{"formula": "Nb4VRu", "sg": "P4/mmm", "case": "Pd substituting for Ru, 1 in 4", "xc": "SOGGA", "substitutional energy [eV]": 0.6}
{"formula": "yttrium indium oxide", "sg": "P63cm, no. 185", "case": "vanadium-on-In substitution, 1 out of 6", "xc": "r2SCAN meta-GGA", "net spin magnetic moment per cell [Bohr magnetons]": 2, "largest atomic spin magnetic moment [Bohr magnetons]": 1.610}
{"formula": "calcium copper oxychloride (100)", "sg": "I4/mmm, no. 139", "case": "film thickness 3.8 Å", "xc": "HSEsol", "DOS near EF (about ±0.2 eV) [states/eV per atom]": 0.121}
{"formula": "OsClBr3", "sg": "Cc, no. 9", "case": "Nb-on-Os substitution (Nb_Os), 1 out of 6", "xc": "HSE06 hybrid DFT", "calculated maximum gap around the Fermi energy [eV]": 0.957, "calculated HOMO-LUMO energy gap ΔEHL [eV]": 0.957, "net spin magnetic moment per cell [Bohr magnetons]": 9, "largest atomic spin magnetic moment [Bohr magnetons]": 1.278}
{"formula": "HfZrTaSe6", "sg": "R3, no. 146", "xc": "DFT-LDA", "remark": "doubtful: it includes the strain energy of another functional's geometry", "energy of mixing ΔE_mix (reference states: Zr2TaSe6 and Hf2TaSe6, both in space group R-3) [meV/atom]": 0.029}
{"formula": "Ba2SiO4", "sg": "P21/m", "case": "(010) surface, 14.2 Å film", "xc": "HSE12s", "remark": "doubtful: it includes the strain energy of another functional's geometry", "surface energy γ [J m-2]": 0.6}
{"formula": "Pd2Au3In2", "sg": "C2/m, no. 12", "xc": "MACE-MPA-0 (machine-learned potential)", "V/N [Å³/atom]": 18}
{"formula": "MnPSe4", "sg": "C2/m", "case": "sheet, 2 layers", "xc": "rVV10", "mean nearest-neighbour distance [Å]": 2.471, "z_max − z_min of the atomic positions [Å]": 8.802, "mean interlayer d-spacing [Å]": 5.936}
{"formula": "BaAu3Ga2", "sg": "P6/mmm", "case": "Hg substituting for Au, 1 in 18", "xc": "HSE06 hybrid DFT", "DOS near EF (about ±0.4 eV) [states/eV per atom]": 0.380}
{"formula": "Sr2Ir3PtGa4", "sg": "P-4m2, no. 115", "xc": "HSE12", "DOS near EF (about ±0.4 eV) [states/eV per atom]": 0.269}
{"formula": "GaAl4P2Sb3 (010)", "sg": "Cm, no. 8", "case": "film thickness 8.3 Å", "xc": "HSE03", "valence band maximum below the vacuum level [eV]": 5.4}
{"formula": "LaFI2", "sg": "P63/mmc, no. 194", "xc": "TPSS", "remark": "doubtful: it includes the strain energy of another functional's geometry", "enthalpy of formation [eV/atom]": -2.5}
{"formula": "InAl3P3As", "sg": "Amm2, no. 38", "xc": "HSE06 hybrid DFT", "calculated maximum gap around the Fermi energy [eV]": 1.565, "calculated HOMO-LUMO energy gap ΔEHL [eV]": 1.565}
{"formula": "Y2OBr2", "case": "two-dimensional crystal", "xc": "HSE06 hybrid DFT", "valence band maximum below the vacuum level [eV]": 4.4}
{"formula": "Ti6MoCu (100)", "sg": "I4/mmm, no. 139", "case": "film thickness 6.4 Å", "xc": "r2SCAN meta-GGA", "DOS near EF (about ±0.2 eV) [states/eV per atom]": 1.128}
{"formula": "BaCF", "sg": "C2/m, no. 12", "case": "P-on-C substitution (P_C), 1 out of 8", "xc": "r2SCAN meta-GGA", "lattice parameter along the a axis [Å]": 7.810, "unit-cell edge length b [Å]": 4.380, "c [Å]": 7.750, "average distance from the dopant site to its nearest neighbor [Å]": 1.629, "relative change in volume per atom [%]": 2.245}